rhombohedral Ba1 Ca1 (space group No. 166); r2SCAN+D3(BJ); mean density of states in a window of roughly ±0.2 eV centred on E<sub>F</sub> 1.293 states/eV per atom; average electron speed at the Fermi level 2.825 10⁵ m/s
BaCu2 (space group Fd-3m), on the lattice of BaPd2; LDA; mean density of states in a window of roughly ±0.2 eV centred on E<sub>F</sub> 0.342 states/eV per atom
monoclinic Ag1 F2 (space group No. 14), -0.5% biaxial strain in the (001) plane; AM05; mean density of states in a window of roughly ±0.2 eV centred on E<sub>F</sub> 0.446 states/eV per atom
TaWSe2Te2 (space group P3m1); r2SCAN; mean density of states in a window of roughly ±0.2 eV centred on E<sub>F</sub> 0.474 states/eV per atom
IrPtNi2Si2 (space group P4mm); HSE06; mean density of states in a window of roughly ±0.2 eV centred on E<sub>F</sub> 0.284 states/eV per atom; Hill-averaged shear modulus G<sub>H</sub> 83.80 GPa; VRH-averaged elastic modulus E 226.3 GPa; single-crystal elastic constant C11 311.4 GPa; single-crystal elastic constant C12 225.6 GPa; single-crystal elastic constant C13 198.2 GPa
tetragonal Sn1 V1 Zr1 (space group No. 129); LDA; mean density of states in a window of roughly ±0.2 eV centred on E<sub>F</sub> 0.515 states/eV per atom
orthorhombic Al3 Ni2 (space group No. 71), +2% biaxial strain in the (100) plane; WC; mean density of states in a window of roughly ±0.2 eV centred on E<sub>F</sub> 0.438 states/eV per atom
monoclinic Ag1 Sn1 (space group No. 11); optPBE-vdW; mean density of states in a window of roughly ±0.2 eV centred on E<sub>F</sub> 0.396 states/eV per atom; average electron speed at the Fermi level 9.020 10⁵ m/s
tetragonal Au1 V1 (space group No. 129); rSCAN; mean density of states in a window of roughly ±0.2 eV centred on E<sub>F</sub> 0.599 states/eV per atom; average electron speed at the Fermi level 3.831 10⁵ m/s; DOS spin polarization near E<sub>F</sub> 24.22 %; maximum atom-resolved spin moment 0.894 μ_B
hexagonal B4 Ca1 Zr1 (space group No. 191); optB88-vdW; mean density of states in a window of roughly ±0.2 eV centred on E<sub>F</sub> 0.284 states/eV per atom
hexagonal Pt1 Y1 (space group No. 194); HSE06; mean density of states in a window of roughly ±0.2 eV centred on E<sub>F</sub> 0.338 states/eV per atom; average electron speed at the Fermi level 7.418 10⁵ m/s
tetragonal Cu4 Fe1 S4 (space group No. 121), +3% uniaxial strain along [001]; LDA; mean density of states in a window of roughly ±0.2 eV centred on E<sub>F</sub> 0.403 states/eV per atom; DOS spin polarization near E<sub>F</sub> 70.35 %; maximum atom-resolved spin moment 2.876 μ_B